{"formula": "TiAlN2", "sg": "I4_1/amd", "case": "substitutional Cu on the Ti site, ordered alloy", "xc": "optB86b-vdW on r2SCAN geometries", "remark": "not checked against measurements", "E_sol(Cu), μ_Cu = E_bulk(Cu), μ_Ti = E_bulk(Ti) [eV]": 4.40}
{"formula": "NiSi", "sg": "Pnma", "case": "substitutional Ti on the Ni site, rich limits from the elemental reference phases or the onset of spontaneous vacancy formation, neglecting secondary compound phases", "xc": "RPBE on r2SCAN geometries", "remark": "not checked against measurements", "solution energy of Ti under Ni-rich conditions, relative to bulk Ti [eV]": 1.19, "solution energy of Ti under Si-rich conditions, relative to bulk Ti [eV]": 0.26}
{"formula": "CuAl2", "sg": "I4/mcm", "case": "substitutional Ru on the Al site", "xc": "PBEsol on r2SCAN geometries", "remark": "not checked against measurements", "E_sol(Ru), μ_Ru = E_bulk(Ru), μ_Al = E_bulk(Al) [eV]": 0.25}
{"formula": "TaSi2", "sg": "P6_222", "case": "one F atom captured by the Si monovacancy, vacancy creation plus F insertion beside 1 Si and 1 Ta, HF dissociating to supply F and give off H2, removed Si at the pure element's chemical potential", "xc": "r2SCAN+rVV10 on rescaled r2SCAN geometries", "remark": "not checked against measurements", "solution energy E_sol excluding zero-point energy [eV]": 2.93, "impurity solution energy after r2SCAN zero-point correction [eV]": 2.87}
{"formula": "an extra Be atom in amorphous W2N", "case": "relaxed from the largest voids, mean over sites", "xc": "RPBE on r2SCAN geometries", "remark": "not checked against measurements; a learned potential made the glass; the glass settled further at some sites", "insertion energy relative to bulk Be [eV]": -0.30}
{"formula": "additional palladium atom in the amorphous W2N matrix", "case": "inserted into the largest voids, then relaxed, average over sites", "xc": "RPBE on r2SCAN geometries", "remark": "not checked against measurements; a learned potential made the glass", "insertion energy relative to bulk Pd [eV]": 0.44}
{"formula": "CoSi", "sg": "P2_13", "case": "F interstitial, ground-state configuration, F adjacent to 2 Si and 2 Co, for HF reacting to give dissolved F and free H2", "xc": "RPBE on rescaled r2SCAN geometries", "remark": "not checked against measurements", "solution energy E_sol excluding zero-point energy [eV]": 5.65, "impurity solution energy after r2SCAN zero-point correction [eV]": 5.61}
{"formula": "Ni3Al", "sg": "Pm-3m", "case": "one Cl atom captured by the Al monovacancy, Cl uptake from HCl with H2 evolution, at a site bordered by 12 Ni, counting the cost of creating the vacancy by moving one Al to its elemental phase", "xc": "r²SCAN", "remark": "not checked against measurements; run without spin, though r2SCAN would give the crystal moments", "solution energy E_sol excluding zero-point energy [eV]": 5.14, "heat of solution with zero-point correction [eV]": 5.13}
{"formula": "PtAl2", "sg": "Fm-3m", "case": "Cl trapped at a vacancy of Pt, Cl next to 8 Al, including the vacancy's formation, Cl taken from Cl2 gas, removed Pt referred to the pure element", "xc": "RPBE on rescaled r2SCAN geometries", "remark": "not checked against measurements", "solution energy E_sol excluding zero-point energy [eV]": 2.28, "impurity solution energy after r2SCAN zero-point correction [eV]": 2.28}
{"formula": "bridged organosilica glass (SiCOH) with 25% CH2 and 75% O bridges (simulated as Si32C16O48H32)", "case": "one HCl molecule, site of lowest insertion energy in one supercell, nearest atom of the unperturbed glass 3.13 Å from its center, tightest contact H–O 1.82 Å", "xc": "r2SCAN+rVV10", "remark": "not checked against measurements; the glass is a bond-switching model", "energy of solution from the gas phase (negative if energetically favourable) [eV]": -0.50, "ZPE term in the dissolution energy [eV]": 0.05}
{"formula": "Ti2CN", "sg": "I4_1/amd", "case": "substitutional Ru on the C site, ordered alloy", "xc": "r²SCAN", "remark": "not checked against measurements", "heat of solution of ruthenium (references: bulk Ru, diamond-phase carbon) [eV]": 6.67}
{"formula": "additional sodium atom in the amorphous WN matrix", "case": "inserted into the largest voids, then relaxed, average over sites", "xc": "PBEsol on r2SCAN geometries", "remark": "not checked against measurements; a learned potential made the glass", "insertion energy relative to bulk Na [eV]": -0.34}